[r2SCAN+rVV10] monoclinic (P21/c) HfO2 with Al on 12.5% of the cation sites, Ti on 6.25% of the cation sites and compensating vacancies on 3.12% of the O sites, stress-free, one quasi-random Hf26Al4Ti2O62 cell: average dynamical charge of Al, Born (transverse) = 3.30 e, average dynamical charge of Hf, Born (transverse) = 5.06 e, average dynamical charge of Ti, Born (transverse) = 5.02 e, average dynamical charge of O, Born (transverse) = -2.50 e
[r2SCAN+rVV10] wurtzite AlN with 25% Be and 25% Ge on the cation sublattice, cell and ions relaxed to zero stress, single Al24Be12Ge12N48 SQS cell: mean Z*_⊥(Al), perpendicular to c = 2.58 e, mean Z*_33 of Al (3 ∥ c) = 2.71 e, mean Z*_⊥(Be), perpendicular to c = 1.80 e, mean Z*_33 of Be (3 ∥ c) = 1.86 e, mean Z*_⊥(Ge), perpendicular to c = 3.02 e, mean Z*_33 of Ge (3 ∥ c) = 3.26 e
[r2SCAN+rVV10] wurtzite AlN with Ca on 16.7% of the cation sites and Si on 16.7% of the cation sites, (0001) film at -3% biaxial strain, one quasi-random Al32Ca8Si8N48 cell: mean Z*_⊥(Al), perpendicular to c = 2.57 e, mean Z*_33 of Al (3 ∥ c) = 2.70 e, mean Z*_⊥(Ca), perpendicular to c = 2.23 e, mean Z*_33 of Ca (3 ∥ c) = 2.21 e, mean Z*_⊥(Si), perpendicular to c = 3.09 e, mean Z*_33 of Si (3 ∥ c) = 3.21 e
[r2SCAN+rVV10] wurtzite Al0.67Sc0.33N containing 33.3 at.% gallium relative to total cations, cell and ions relaxed to zero stress, single Sc16Al16Ga16N48 SQS cell: mean Z*_⊥(Al), perpendicular to c = 2.66 e, mean Z*_33 of Al (3 ∥ c) = 2.73 e, mean Z*_⊥(Ga), perpendicular to c = 2.67 e, mean Z*_33 of Ga (3 ∥ c) = 2.82 e, mean Z*_⊥(Sc), perpendicular to c = 3.02 e, mean Z*_33 of Sc (3 ∥ c) = 3.26 e
[r2SCAN+rVV10] wurtzite AlN with Mg on 8.33% of the cation sites and Ti on 8.33% of the cation sites, (0001) film at +2% biaxial strain, one quasi-random Al40Mg4Ti4N48 cell: mean Z*_⊥(Al), perpendicular to c = 2.59 e, mean Z*_33 of Al (3 ∥ c) = 2.78 e, mean Z*_⊥(Mg), perpendicular to c = 1.82 e, mean Z*_33 of Mg (3 ∥ c) = 2.15 e, mean Z*_⊥(Ti), perpendicular to c = 3.40 e, mean Z*_33 of Ti (3 ∥ c) = 3.95 e
[r2SCAN+rVV10] wurtzite AlN with 12.5% Be and 12.5% Sn on the cation sublattice, cell and ions relaxed to zero stress, single Al36Be6Sn6N48 SQS cell: mean Z*_⊥(Al), perpendicular to c = 2.55 e, mean Z*_33 of Al (3 ∥ c) = 2.71 e, mean Z*_⊥(Sn), perpendicular to c = 3.19 e, mean Z*_33 of Sn (3 ∥ c) = 3.55 e, mean Z*_⊥(Be), perpendicular to c = 1.81 e, mean Z*_33 of Be (3 ∥ c) = 1.87 e
[r2SCAN+rVV10] monoclinic (P21/c) Hf0.5Zr0.5O2 with Al on 6.25% of the cation sites and compensating vacancies on 1.56% of the O sites, stress-free, one quasi-random Hf15Zr15Al2O63 cell: average dynamical charge of Al, Born (transverse) = 3.33 e, average dynamical charge of Hf, Born (transverse) = 5.11 e, average dynamical charge of Zr, Born (transverse) = 5.21 e, average dynamical charge of O, Born (transverse) = -2.56 e
[r2SCAN+rVV10] wurtzite AlN with 8.33% Zn and 4.17% V on the cation sublattice, cell and ions relaxed to zero stress, single Al42Zn4V2N48 SQS cell: mean Z*_⊥(Al), perpendicular to c = 2.60 e, mean Z*_33 of Al (3 ∥ c) = 2.74 e, mean Z*_⊥(Zn), perpendicular to c = 1.78 e, mean Z*_33 of Zn (3 ∥ c) = 1.88 e, mean Z*_⊥(V), perpendicular to c = 3.04 e, mean Z*_33 of V (3 ∥ c) = 3.52 e
[r2SCAN+rVV10] wurtzite Al0.67Sc0.33N with Y on 8.33% of the cation sites, (0001) film at -3% biaxial strain, one quasi-random Al28Sc16Y4N48 cell: mean Z*_⊥(Al), perpendicular to c = 2.64 e, mean Z*_33 of Al (3 ∥ c) = 2.71 e, mean Z*_⊥(Sc), perpendicular to c = 3.06 e, mean Z*_33 of Sc (3 ∥ c) = 3.20 e, mean Z*_⊥(Y), perpendicular to c = 3.28 e, mean Z*_33 of Y (3 ∥ c) = 3.35 e
[r2SCAN+rVV10] wurtzite Al0.75Sc0.25N containing 8.33 at.% lanthanum relative to total cations, (0001) film, ε_xx = ε_yy = -2%, single SQS cell (Al32Sc12La4N48): mean Z*_⊥(Al), perpendicular to c = 2.63 e, mean Z*_33 of Al (3 ∥ c) = 2.74 e, mean Z*_⊥(La), perpendicular to c = 3.82 e, mean Z*_33 of La (3 ∥ c) = 3.87 e, mean Z*_⊥(Sc), perpendicular to c = 3.11 e, mean Z*_33 of Sc (3 ∥ c) = 3.27 e
[r2SCAN+rVV10] wurtzite AlN with 16.7% Ca and 16.7% Zr on the cation sublattice, (0001) film, ε_xx = ε_yy = -3%, single SQS cell (Al32Ca8Zr8N48): mean Z*_⊥(Al), perpendicular to c = 2.62 e, mean Z*_33 of Al (3 ∥ c) = 2.73 e, mean Z*_⊥(Ca), perpendicular to c = 2.23 e, mean Z*_33 of Ca (3 ∥ c) = 2.23 e, mean Z*_⊥(Zr), perpendicular to c = 3.85 e, mean Z*_33 of Zr (3 ∥ c) = 3.96 e
[r2SCAN+rVV10] wurtzite AlN containing 16.7 at.% lutetium relative to total cations, (0001) film, ε_xx = ε_yy = +2%, single SQS cell (Al40Lu8N48): mean Z*_⊥(Al), perpendicular to c = 2.59 e, mean Z*_33 of Al (3 ∥ c) = 2.74 e, mean Z*_⊥(Lu), perpendicular to c = 2.82 e, mean Z*_33 of Lu (3 ∥ c) = 3.26 e, mean Z*_⊥(N), perpendicular to c = -2.63 e, mean Z*_33 of N (3 ∥ c) = -2.83 e
[r2SCAN+rVV10] wurtzite Al0.83Sc0.17N containing 4.17 at.% indium relative to total cations, cell and ions relaxed to zero stress, single Al38Sc8In2N48 SQS cell: mean Z*_⊥(Al), perpendicular to c = 2.58 e, mean Z*_33 of Al (3 ∥ c) = 2.71 e, mean Z*_⊥(In), perpendicular to c = 2.62 e, mean Z*_33 of In (3 ∥ c) = 2.90 e, mean Z*_⊥(Sc), perpendicular to c = 2.99 e, mean Z*_33 of Sc (3 ∥ c) = 3.22 e
[r2SCAN+rVV10] layer-ordered wurtzite AlN with La on 8.33% of cation sites, all in every second (0001) cation layer, relaxed lattice, Al44La4N48 simulation cell: mean Z*_⊥(Al), perpendicular to c = 2.58 e, mean Z*_33 of Al (3 ∥ c) = 2.68 e, mean Z*_⊥(La), perpendicular to c = 3.82 e, mean Z*_33 of La (3 ∥ c) = 3.91 e, mean Z*_⊥(N), perpendicular to c = -2.68 e, mean Z*_33 of N (3 ∥ c) = -2.79 e
[r2SCAN+rVV10] monoclinic Hf0.5Zr0.5O2 (P21/c) alloyed with Al and P at 9.38% and 9.38% of the metal sites, respectively, cell and ions relaxed to zero stress, single Hf13Zr13Al3P3O64 SQS cell: average dynamical charge of Al, Born (transverse) = 3.36 e, average dynamical charge of Hf, Born (transverse) = 5.13 e, average dynamical charge of Zr, Born (transverse) = 5.17 e, average dynamical charge of P, Born (transverse) = 4.09 e, average dynamical charge of O, Born (transverse) = -2.44 e
[r2SCAN+rVV10] Pca2_1 Hf0.5Zr0.5O2:(Al,Ti) with 12.5% Al and 6.25% Ti on the cation sublattice and 3.12% charge-compensating V_O on the O sublattice, cell and ions relaxed to zero stress, single Hf13Zr13Al4Ti2O62 SQS cell (remark: a more distorted form of the stress-free polar phase is lower): average dynamical charge of Al, Born (transverse) = 3.33 e, average dynamical charge of Hf, Born (transverse) = 5.14 e, average dynamical charge of Zr, Born (transverse) = 5.26 e, average dynamical charge of Ti, Born (transverse) = 5.12 e, average dynamical charge of O, Born (transverse) = -2.56 e